crystal & symmetry & system & method & remark & result & lab value \\
\hline
ScFe3 & R-3m & - & GGA-PBEsol & - & elastic tensor component C$_{13}$ 114.5 GPa; elastic tensor component C$_{33}$ 316.6 GPa; elastic tensor component C$_{44}$ 71.74 GPa; maximum local spin moment 1.794 μB; Poisson's ratio (Voigt–Reuss–Hill average) 0.293 & - \\
Rb4AuICl2 & P2/m & - & HSE & - & computed largest spacing between adjacent energy levels near the Fermi level 3.713 eV; computed energy gap between occupied and unoccupied states 3.713 eV & - \\
AlCuPt$_2$ & P4/mmm & substitutional Sb impurity at the Al site, 1 in 8 & r²SCAN & - & cell length a 3.969 Å; unit-cell edge length c 3.561 Å; ⟨d⟩ from the doped site to its 12 NNs 2.770 Å; change in average atomic volume 1.972 % & - \\
MgGeP$_2$ & P-4m2 & neutral P vacancy, 32-atom cell & r²SCAN & - & mean outward NN displacement Δr around the defect -0.189 Å; displacement d$_{max}$ of the most displaced host atom 0.261 Å & - \\
SbS$_2$ & - & isolated sheet & LDA & - & ionisation energy 5.0 eV & - \\
AuNiLa$_2$Mg$_4$ (110) surface & Amm2 & 9.7 Å film & r²SCAN & - & average nearest-neighbor distance ⟨d$_{NN}$⟩ 2.721 Å; height difference between the highest and lowest nuclei in the film 9.342 Å; minimum atomic pair distance r$_{min}$ 2.385 Å & - \\
Ni$_4$PdSc$_5$ & P4/mmm & - & EV93 & - & DOS near E$_F$ (about ±0.4 eV) 0.692 states/eV per atom & - \\
Pt$_2$ZrSe$_5$Te & Cm & isolated sheet, 3 layers & HSE06+D3 & doubtful & ionisation energy 5.2 eV & - \\
NiAgAl3 & R3m & (11-20) surface, 8.5 Å film & HSE & - & DOS near E$_F$ (about ±0.2 eV) 0.342 states/eV per atom & - \\
Po$_2$Bi$_2$S & R-3m & isolated sheet, 2 layers & r2SCAN+rVV10 & - & m$_h$* (harmonic average over directions) 0.234 m0 & - \\
SnPb$_2$MgSe$_4$ (010) surface & C2/m & 10.4 Å film & TM & - & electron affinity χ 4.1 eV & - \\
CuSc$_3$ (010) surface & Pnma & 13.0 Å film & GGA-PBEsol & - & surface energy 1.6 J m⁻² & - \\
B2 RuV (110) surface & Pm-3m & 16.8 Å film & GGA-PBEsol & - & surface energy 2.6 J m⁻² & - \\
Y$_2$S$_3$ & Pnma & substitutional As impurity at the S site (5-fold site), 4.17% As & r2SCAN+D3(BJ)-ATM & - & computed largest spacing between adjacent energy levels near the Fermi level 0.663 eV; computed energy gap between occupied and unoccupied states 0.663 eV & undoped Y2S3 (monoclinic, P21/m): band gap 2.58 eV \\
Zn$_5$Cd$_2$S$_6$Se & R3m & neutral S vacancy (site 1 of 6), 42-atom cell & GGA-PBEsol & - & computed largest spacing between adjacent energy levels near the Fermi level 0.735 eV; computed energy gap between occupied and unoccupied states 0.735 eV & - \\
Bi$_2$SbGaTe$_6$ & Pm & - & r2SCAN+rVV10 & - & DOS near E$_F$ (about ±0.2 eV) 0.054 states/eV per atom & - \\
V3Mo5 & P4/mmm & Ti substituting for V (site 1 of 2), 1 in 12 & r²SCAN & - & cell length a 3.090 Å; unit-cell edge length c 12.33 Å; ⟨d⟩ from the doped site to its 8 NNs 2.697 Å; change in average atomic volume 0.548 % & - \\
CrNa$_3$O$_4$ & - & (100)-oriented film, about 10 Å thick (on the ordered crystal's own axes) & r²SCAN & - & work function 3.2 eV & - \\
GaBiO$_3$ & P2$_1$/c & - & HISS+SOC & - & computed minimum direct band gap 4.609 eV; m$_h$* (harmonic average over directions) 2.502 m0 & - \\
Ta$_4$SiSe$_8$ (001) surface & F-43m & 5.2 Å film & HSE & - & computed energy gap 0.0 eV & - \\
Al$_3$La$_4$O$_{10}$ & I4/mmm & substitutional C impurity at the O site (site 3 of 4), 10% C & GGA-PBEsol & - & DOS near E$_F$ (about ±0.4 eV) 0.175 states/eV per atom & - \\
Ga4 S1 Se1 Te4 & Cm & - & r²SCAN & - & mean bond length at the Se site for 2-fold coordination 2.354 Å; mean bond length at the S site for 2-fold coordination 2.232 Å & - \\
Sc$_5$SiS$_5$ (100) surface & C2/m & 16.5 Å film & GGA-PBEsol & - & surface energy 1.6 J m⁻² & - \\
IrNaS$_2$ (11-20) surface & P-3m1 & 9.1 Å film & r²SCAN & - & ionisation energy 4.6 eV & - \\
Ga$_7$PSb$_6$ & P1 & - & GGA-PBEsol & - & computed energy gap between occupied and unoccupied states 0.000 eV & - \\
Ti$_2$SbTe$_2$ & R-3m & isolated sheet, 2 layers & HSEsol & - & work function 4.8 eV & - \\
HfSnZnN & Cmcm & - & optB86b-vdW & doubtful: it includes the strain energy of another functional's geometry & ΔH$_f$ -0.4 eV/atom & - \\
CrLiCs$_2$I$_6$ & P-3m1 & substitutional Te impurity at the I site, 1 in 18 & GGA-PBEsol & doubtful & computed largest spacing between adjacent energy levels near the Fermi level 0.466 eV & - \\
GaAl$_3$Cu$_4$Ag$_4$Ti$_4$ & P-43m & - & r²SCAN & - & DOS near E$_F$ (about ±0.4 eV) 0.506 states/eV per atom; enthalpy of mixing ΔH$_{mix}$ from the F-43m end members TiAgCuAl and TiAgCuGa -0.131 meV/atom & - \\
HfPt2SSe5 & P3m1 & P substituting for Se (site 5 of 5), 1 in 20 & rMS-RPBEl & doubtful: it includes the strain energy of another functional's geometry & substitution energy 2.0 eV & - \\
Zn$_2$CuIrBa$_4$ & P-6m2 & neutral Ba vacancy (next to 3 Ir and 3 Zn), 32-atom cell & r²SCAN & - & mean outward NN displacement Δr around the defect -0.034 Å; displacement d$_{max}$ of the most displaced host atom 0.164 Å & - \\
A15 V3As & Pm-3n & Ti substituting for V, 1 in 24 & HSE & - & computed energy gap between occupied and unoccupied states 0.000 eV & - \\